Computed values

Task: estimate the LDA+SOC result for W_{Mo} in UMoC2 (Pnma) (25% W).
Answer: average DOS within approximately ±0.4 eV of the Fermi level 0.989 states/eV per atom